Computed values

wurtzite InP (#186) (+2% (0001) biaxial strain, out-of-plane dimension fixed) was studied in PBE+D3(BJ), where its E(ε) − E(0) equals 9.697 meV per atom and its half-trace of the in-plane stress tensor (compression negative) equals 2.840 GPa.

IrRhAl2 (P4/mmm) (+2% biaxial strain in the (001) plane) was studied in DFT-PBEsol, where its average DOS within approximately ±0.2 eV of the Fermi level equals 0.316 states/eV per atom, its mean Fermi speed equals 4.072 10⁵ m/s, its E(ε) − E(0) equals 12.28 meV per atom and its half-trace of the in-plane stress tensor (compression negative) equals 7.430 GPa.

monoclinic B3N2P (#8) was studied in DFT-PBEsol, where its E_f equals -0.61 eV per atom.

Within rigid-ion Morse (force field), SnSiO4 (P2) (+1% biaxial strain in the (001) plane) is found to have an atomic volume of 16.3 A^3/atom.

trigonal magnesium beryllium zinc telluride (Mg2BeZn3Te6) (#156) was studied in PET-MAD-S 1.6 (machine-learned potential), where its atomic volume equals 29.2 A^3/atom.

monoclinic manganese bismuth selenide (MnBi2Se4) (#12) (-1% (001) biaxial strain) was studied in DFT-r2SCAN, where its magnetic moment equals 0.71 μ_B/atom.

Within DFT-r2SCAN, monoclinic titanium platinum nickel silicide (TiPtNi2Si4) (#6) (under 5 GPa pressure) (remark: doubtful: the average over energy may be far from the value at the Fermi level itself, and can even change the other way) is found to have an average DOS within approximately ±0.2 eV of the Fermi level of 0.515 states/eV per atom.

Within DFT-PBEsol, monoclinic Si4C3Ge (#8) is found to have an atomic volume of 12.4 A^3/atom.

orthorhombic hafnium zirconium titanium silicide (Hf2Zr3Ti3Si8) (#25) (under 12 GPa pressure) was studied in DFT-PBEsol, where its atomic volume equals 14.9 A^3/atom.

B2 RuAl (Pm-3m) (+2.4% uniaxial strain along [110], other dimensions held) was studied in DFT-PBEsol, where its lowest Γ-point phonon frequency excluding acoustic modes (imaginary reported as negative) equals 291.4 cm-1.

Within DFT-PBEsol, a sheet of Sb2SeTe2 is found to have a calculated lowest direct bandgap of 0.923 eV.

orthorhombic Cs2Pb2Cl3Br3 (#25) was studied in DFT-PBEsol (remark: doubtful: the result may have an error that comes from the set-up or the analysis), where its electron band mass equals 0.33 m_0.